Simulation summary

* MoO6Te in P4/mbm: MACE-MPA-0 (machine-learned potential) (remark: without LO-TO splitting) ω_max(Γ) 989 1/cm